Calculated properties

When Mo5Ge3 [P63/mcm] is calculated with hybrid DFT (HSE06), the ΔHf is -0.01 eV atom⁻¹.
In experiments on UAs2 (P4/nmm), the formation enthalpy is -251 kJ/mol (298 K). When uranium diarsenide (UAs2) [No. 129] is calculated with hybrid DFT (HSE06), the ΔHf is -1.07 eV atom⁻¹.
When CsLu7Se11 [No. 64] is calculated with PBE+D3, the ΔHf is -1.81 eV atom⁻¹.
Experiment gives ScB2 (P6/mmm) a formation enthalpy of -307 kJ/mol (AlB2 type, solution calorimetry). When AlB2-type scandium diboride is calculated with revTPSS, the ΔHf is -0.91 eV atom⁻¹.